Simulation summary

clean W(110) single-crystal surface, ordered monolayer of the alcohol C8H18O (R-OH → RO* + ½ H2, R = octyl), surface density 3.54 molecules per nm², 1 in each cell by optB88-vdW on rev-vdW-DF2 geometries (remark: not checked against measurements) => reaction energy per molecule (from the uncoated surface and the gas, negative if favourable) -2.47 eV
oxygen interstitial in low-density a-InGaZnO4 with a density of 4.75 g cm⁻³, at a site where it rests at charge 0 as a peroxide ion, with O bonded to Ga at 1.94 Å, Zn at 2.21 Å, and O bonded to Ga at 2.05 Å, In at 2.21 Å, Fermi level at the conduction band minimum, against ½O2 by HISS (remark: a learned potential made the glass; not checked against measurements, and a related check on crystals missed; one site in one model; includes a lasting rearrangement of the glass) => formation energy (charge -2) -2.60 eV